Calculated properties

According to B2GP-PLYP-D3(BJ)//ωB97X-D3(BJ), the gas-phase ion-pair formation e⁻ + Si(nPr) → Si⁻ + nPr⁺ (rearranged) + e⁻ (remark: not checked against measurements) has a minimum energy thermochemically required for the reaction at 0 K of 8.70 eV.
At the CCSD(T)//ωB97X-D3(BJ) level, the gas-phase ion-pair formation e⁻ + SiF2BrI → SiFBrI⁺ + F⁻ + e⁻ (remark: not checked against measurements) shows a minimum energy thermochemically required for the reaction at 0 K of 10.93 eV.